{"formula": "tetragonal CuRuWTi", "sg": "P4mm", "case": "(110) face, 4.4 Å thin film", "xc": "AM05", "remark": "doubtful: it includes the strain energy of another functional's geometry", "surface energy [J/m2]": 2.27}
{"formula": "GaSb", "case": "(110) face, 13.0 Å thin film", "xc": "DFT (LDA)", "remark": "doubtful: it includes the strain energy of another functional's geometry", "surface energy [J/m2]": 0.67}
{"formula": "trigonal GaInAs₂", "sg": "P3m1", "case": "(112̄0) face, 4.1 Å thin film", "xc": "DFT-PBE", "remark": "doubtful: it includes the strain energy of another functional's geometry", "surface energy [J/m2]": 0.35}
{"formula": "tetragonal Pd₂LaAs₂", "sg": "I4/mmm", "case": "(100) face, 6.5 Å thin film", "xc": "DFT-PBE", "surface energy [J/m2]": 1.01}
{"formula": "tetragonal InSc₂Y₂N₅", "sg": "I4/mmm", "case": "(110) face, 4.8 Å thin film", "xc": "DFT-PBE", "surface energy [J/m2]": 0.86}
{"formula": "cubic GaAg₂Li", "sg": "Fm3̄m", "case": "(110) face, 4.4 Å thin film", "xc": "DFT-PBEsol", "surface energy [J/m2]": 0.87}
{"formula": "monoclinic W₅Ta", "sg": "P2/m", "case": "(100) face, 8.2 Å thin film", "xc": "DFT (LDA)", "surface energy [J/m2]": 4.13}
{"formula": "α-PbO2-type SnO₂", "sg": "Pbcn", "case": "(100) face, 7.2 Å thin film", "xc": "MACE-MPA-0+D3(BJ) (machine-learned potential)", "surface energy [J/m2]": 1.93}
{"formula": "monoclinic Cu₃Ag₂Ni", "sg": "C2/m", "case": "(100) face, 8.0 Å thin film", "xc": "DFT-PBEsol", "surface energy [J/m2]": 1.50}
{"formula": "tetragonal IrScSi₃", "sg": "I4mm", "case": "(100) face, 8.1 Å thin film", "xc": "MACE-MPA-0 (machine-learned potential)", "surface energy [J/m2]": 1.19}
{"formula": "Bi2Se3", "sg": "Pnma", "case": "(010) surface, 8.2 Å film", "xc": "PET-OMat-S (machine-learned potential)", "surface energy [J/m2]": 0.23}
{"formula": "tetragonal MnLaAs", "sg": "P4/nmm", "case": "(100) face, 8.0 Å thin film", "xc": "DFT-PBEsol", "surface energy [J/m2]": 1.03}
{"formula": "monoclinic Ti₂GeSi₃", "sg": "C2", "case": "(100) face, 6.3 Å thin film", "xc": "SevenNet-0 (machine-learned potential)", "surface energy [J/m2]": 1.30}
{"formula": "tetragonal Cu₂Ni", "sg": "I4/mmm", "case": "(001) face, 21.1 Å thin film", "xc": "PW91", "surface energy [J/m2]": 1.84}
{"formula": "AlN", "case": "(112̄0) face, 7.8 Å thin film", "xc": "DFT-PBE", "surface energy [J/m2]": 2.22}
{"formula": "Au", "case": "(111) face, 7.2 Å thin film", "xc": "DFT-PBE", "surface energy [J/m2]": 0.70, "lab value": "Au (fcc, Fm-3m): mean surface energy = 1.4 J/m²"}